Calculated properties

Formula, Symmetry, Case, Functional, Remark, Result
orthorhombic Ru2PtNiSi4, Amm2, -, N12, -, D(E) averaged from about 0.4 eV below to about 0.4 eV above EF 0.477 states/eV per atom
monoclinic Rb6TaNbSe6Te2, Cm, -, HSE06, -, E_form -1.17 eV per atom
CdInSbS, R3m, "Ag substituting for Cd, 1 in 7", LDA, doubtful: it includes the strain energy of another functional's geometry, substitutional energy 0.80 eV
monoclinic Nb2WMo8(001) surface, C2/m, thickness t = 20.4 Å, HSE06, -, WF 3.58 eV
tetragonal InGa2Al2N5, I4mm, -, LDA, -, computed band gap 0.20 eV
rhombohedral FePt2Ni2(11-20) surface, R3m, thickness t = 6.6 Å, r²SCAN, -, surface energy σ 2.10 J/m2
WMo2Se4Te2, Cm, -, r2SCAN+D3(BJ), -, a-axis lattice constant 13.58 angstrom; lattice constant b 3.384 angstrom; cell length c 10.33 angstrom; crystallographic density Dx 7.878 g cm⁻³; nearest-neighbor distance averaged over all atoms 2.568 angstrom; β angle of the conventional unit cell 122.7 deg
monoclinic B2S2O9, C2, "free-standing 2D crystal, N = 3 layers", HSE06+D3, -, nearest-neighbor distance averaged over all atoms 1.434 angstrom
tetragonal TiRhCu, I4mm, -, HISS, -, D(E) averaged from about 0.4 eV below to about 0.4 eV above EF 0.186 states/eV per atom
Hf3RhPd2Al3, P-62m, -, mBEEF, -, D(E) averaged from about 0.2 eV below to about 0.2 eV above EF 0.553 states/eV per atom
InAl4As3Sb2, C2, "(100) surface, 18.8 Å film", HSEsol, -, ionization potential 5.41 eV
cubic V3Ga2N, P4_132, "P(N) defect, 1/4 substitution", r2SCAN-L, -, D(E) averaged from about 0.4 eV below to about 0.4 eV above EF 0.659 states/eV per atom
monoclinic Ti5Ta5W2, C2/m, -, r²SCAN, -, D(E) averaged from about 0.4 eV below to about 0.4 eV above EF 1.272 states/eV per atom
tetragonal Ag4SnSe5(001) surface, I4/m, thickness t = 8.2 Å, PBEsol, -, D(E) averaged from about 0.2 eV below to about 0.2 eV above EF 0.563 states/eV per atom
LaB7C, P-6m2, -, PBEsol, -, V/N 14.4 Å³/atom
tetragonal CaGa3Al(100) surface, I4mm, thickness t = 13.0 Å, r2SCAN+SOC, -, WF 3.95 eV
AgCu2PS4, Pmn21, "Mn substituting for Ag, 1 in 4", r²SCAN, -, total spin moment per cell 4 Bohr magnetons; maximum local spin moment 3.956 Bohr magnetons
trigonal Pt5S4Se3Te3, P3m1, -, HSEsol, -, D(E) averaged from about 0.4 eV below to about 0.4 eV above EF 0.155 states/eV per atom
rhombohedral WSTe, R3m, "free-standing 2D crystal, N = 2 layers", evGW0@r2SCAN, -, "computed direct gap Eg,dir 2.369 eV"
monoclinic MgPb3S3Se(010) surface, Cm, thickness t = 4.1 Å, r²SCAN, -, surface energy σ 0.22 J/m2
monoclinic AuAg2Sn4, C2/m, -, r²SCAN, -, E_form 0.02 eV per atom
trigonal Mg2Ga2S5, P-3m1, "S(Ga)^{×} defect, vs. pure elements, 36 atoms/cell", r2SCAN+rVV10, doubtful: it includes the strain energy of another functional's geometry, formation enthalpy 3.91 eV
monoclinic La2PtSi2, C2/m, "H(i)^{×} defect, 30-atom simulation cell", r²SCAN, "doubtful: the average over energy may be far from the value at the Fermi level itself, and can even change the other way", D(E) averaged from about 0.4 eV below to about 0.4 eV above EF 0.531 states/eV per atom
orthorhombic Mg2GeO4, Fddd, -, r²SCAN, -, harmonic average of the effective mass of holes over crystal directions 1.514 m_e
monoclinic La2Ag2O5, C2/m, "Zn(Ag) defect, 1/8 substitution", PBEsol, -, substitutional energy -2.13 eV
orthorhombic Na2PbI4, Cmmm, -, HSE06, -, computed max. energy gap near EF 3.600 eV; computed highest occupied to lowest unoccupied eigenvalue gap 3.600 eV
monoclinic Al3P2As, Pm, "Li(i)^{×} defect, vs. pure elements, 48 atoms/cell", rev-vdW-DF2, doubtful: it includes the strain energy of another functional's geometry, formation enthalpy 0.23 eV
half-Heusler NbCoGe(110) surface, -, thickness t = 14.0 Å, HISS, doubtful: it includes the strain energy of another functional's geometry, surface energy σ 2.89 J/m2
orthorhombic Sc3Te4, Pbam, "Va(Sc)^{×} defect (site 2 of 2), 28-atom simulation cell", LDA, -, D(E) averaged from about 0.4 eV below to about 0.4 eV above EF 0.201 states/eV per atom
cubic ZrNbFe4, F-43m, -, BLYP, -, magnetization M 0.90 μ_B/atom
Mg2MnCl6, -, "Mg(Cl)^{×} defect (next to 2 Mg and 1 Mn) in a sheet, 27-atom simulation cell", r2SCAN+rVV10, doubtful, ionization potential 4.30 eV
rhombohedral MoPd2(11-20) surface, R-3m, thickness t = 11.0 Å, MEAM (force field), -, surface energy σ 2.02 J/m2